First-principles data

* Ba2Sr2Mg4Si3Ge (I4mm): DFT (r2SCAN) ΔH_f -0.51 eV/atom
* tetragonal AlGaPt2 (I4/mmm): mBEEF ΔH_f -0.84 eV/atom